Within DFT-r2SCAN, KClO4 (Pnma) is found to have a net magnetic moment of 0.00 μB/atom.
Within r2SCAN+rVV10, BrCN₃Y₂ (Cmmm) is found to have a net magnetic moment of 0.00 μB/atom.
Ba₂Cu₂O₃ (C2/m) was studied in r2SCANh, where its net magnetic moment equals 0.00 μB/atom.
Au₈NbS₁₆Sc₇ (C2/m) was studied in r2SCANh, where its net magnetic moment equals 0.00 μB/atom.
Ca₂FeNb₃Nd₂O₁₄ (P2/c) was studied in DFT-r2SCAN (remark: 4f moments left out), where its net magnetic moment equals 0.00 μB/atom.
B₄Pt₆Sr (P3̄m1) was studied in DFT-r2SCAN, where its net magnetic moment equals 0.00 μB/atom.
Within DFT-r2SCAN, CN₃Ti₆ (P2₁/m) is found to have a net magnetic moment of 0.00 μB/atom.
N₂RbV (I4̄2d) was studied in r2SCAN+rVV10, where its net magnetic moment equals 0.00 μB/atom.
Within DFT-HSE06, CsHoSe₃Zn (Cmcm) (remark: 4f moments left out) is found to have a net magnetic moment of 0.00 μB/atom.
Within DFT-r2SCAN, β-As₂Cu₂O₇ is found to have a net magnetic moment of 0.00 μB/atom.
Within r2SCANh, N₄₈SbSc₁₅W₁₆ (R3) is found to have a net magnetic moment of 0.00 μB/atom.
hexagonal ZrP (P63/mmc) was studied in DFT-r2SCAN, where its net magnetic moment equals 0.00 μB/atom.
Within DFT-r2SCAN, D022 Pd₃Ta is found to have a net magnetic moment of 0.00 μB/atom.
LaCrOS2 (Pnma) was studied in r2SCAN+rVV10, where its net magnetic moment equals 0.60 μB/atom.
In₃₁S₁₆Se₃₂Y (Cm) was studied in HSEsol, where its net magnetic moment equals 0.00 μB/atom.
CeMnNa₂O₄ (P2/m) was studied in r2SCAN+U, where its net magnetic moment equals 0.00 μB/atom.
Ge₅Ir₂ (C2/c) was studied in DFT-r2SCAN, where its net magnetic moment equals 0.00 μB/atom.
Ca5ZnO6 (C2/m) was studied in r2SCAN+rVV10, where its net magnetic moment equals 0.00 μB/atom.
Within r2SCAN+rVV10, BrCl₂CsHg (P4/mmm) is found to have a net magnetic moment of 0.00 μB/atom.
Within r2SCANh, La7CrTi8Sb8O48 (P312) (remark: the magnetic order is undecided) is found to have a net magnetic moment of 0.04 μB/atom.
Within DFT-r2SCAN, PdSi (P2₁3) is found to have a net magnetic moment of 0.00 μB/atom.
CoGd₂Ge₂ (C2/m) was studied in DFT-r2SCAN, where its net magnetic moment equals 0.00 μB/atom.
Within DFT-r2SCAN, Dy3Lu2Te7 (C2/m) (remark: 4f moments left out) is found to have a net magnetic moment of 0.00 μB/atom.
CdGaSbS (R3m) was studied in r2SCAN+rVV10, where its net magnetic moment equals 0.00 μB/atom.